Calculated properties

1. Mn<sub>2</sub>Bi<sub>2</sub>O<sub>7</sub> (Fd-3m), (211) surface plane: r²SCAN+U (remark: perhaps lowered by a distortion) surface energy per unit area 0.9 J m⁻²
2. PbIn (P6<sub>3</sub>/mmc): r²SCAN V/N 29 Å^3/atom
3. CeCmO<sub>4</sub> (I4<sub>1</sub>/amd): HSE06 theoretical bandgap 1.4 eV
4. pyrochlore Pt<sub>2</sub>Y<sub>2</sub>O<sub>7</sub>: r²SCAN formation energy -2.2 eV/atom
5. huntite-type yttrium gallium borate: r²SCAN+rVV10 formation energy -2.6 eV/atom
6. Nb<sub>4</sub>CaO<sub>8</sub> (Cm): r²SCAN width of the spectral range with hyperbolic behavior 0.00 eV, chroma C* 4, perceptual lightness L* 55, a* (redness/greenness) -2, b* -3, minimum ħω_p over polarizations 1.14 eV
7. Al<sub>5</sub>Pd<sub>4</sub>La<sub>2</sub> (Fmmm): r²SCAN r2SCAN electron-phonon resistivity at 300 K in the lowest-resistivity direction, including any SOC correction 26.73 μΩ-cm
8. cubic perovskite lithium barium fluoride: r²SCAN net magnetization 0.0 μB per atom
9. Ga<sub>2</sub>CsSbTe<sub>2</sub> (P-4m2): an independent-particle absorption spectrum (r²SCAN+rVV10, shifted to HSE06's gap) theoretical absorption onset relative to the band gap 0.15 eV, optical anisotropy Δn (589 nm) 0.135, index of refraction at 589 nm 3.25
10. MgIn2O4 (P4122): HSEsol V/N 12 Å^3/atom
11. CdBi<sub>2</sub>Te<sub>4</sub> (R-3m): r²SCAN high-frequency dielectric constant 20.12
12. Re<sub>2</sub>WHfN<sub>6</sub> (Cmcm), (203) surface plane: r²SCAN surface energy per unit area 2.5 J m⁻²
13. InNaCs<sub>2</sub>Sb<sub>2</sub> (Ibam): r²SCAN+rVV10 formation energy -0.7 eV/atom
14. Hf<sub>2</sub>Mg<sub>2</sub>Te<sub>4</sub>IBr<sub>3</sub> (P-3m1): r²SCAN+rVV10 shear modulus 14 GPa, Young's modulus E 35 GPa
15. SnK<sub>3</sub>B<sub>12</sub>Cl<sub>15</sub> (R3), temperature: 300: Boltzmann equation in PET-MAD, on a structure that the potential relaxed and DFT didn't average fractional linewidth Γ/ω at T = 300 K from the phonon BTE with an ML potential 14.20 %
16. PtVO4 (I41md): r²SCAN+U mass per unit volume 8.29 g/cm³, E<sub>compound</sub> − E<sub>competing</sub> phases -4 meV per atom